{"compound": "PdTaNbS4Se2", "space_group": "Cm", "method": "rVV10", "formation energy [eV/atom]": -0.85}
{"compound": "rhombohedral ordered Zn0.8Hg0.2Te", "space_group": "R3m", "method": "r2SCAN+D3(BJ)-ATM", "remark": "doubtful: it includes the strain energy of another functional's geometry", "formation energy [eV/atom]": -0.45}
{"compound": "orthorhombic N3 Ta1 Zr2", "space_group": "Immm", "method": "SOGGA", "formation energy [eV/atom]": -1.69}
{"compound": "orthorhombic copper indium ditelluride (CuInTe2)", "space_group": "Pmn2_1", "method": "r2SCAN+D3(BJ)", "formation energy [eV/atom]": -0.28, "observed": "CuInTe2 (I-42d): formation enthalpy -107.1 kJ/mol"}
{"compound": "rhombohedral C1 Ge1 Hf2", "space_group": "R3m", "method": "r2SCAN+rVV10", "remark": "doubtful: it includes the strain energy of another functional's geometry", "formation energy [eV/atom]": -0.92}
{"compound": "orthorhombic Pb3 Si1", "space_group": "Pmma", "method": "HSE06 hybrid DFT", "formation energy [eV/atom]": 0.38}
{"compound": "orthorhombic Au3 Ba2 Ga1", "space_group": "Pmm2", "method": "PET-MAD-S 1.6 (machine-learned potential)", "formation energy [eV/atom]": -0.78}
{"compound": "BeInAlTe2Se2", "space_group": "C2", "method": "r2SCAN meta-GGA", "formation energy [eV/atom]": -0.68}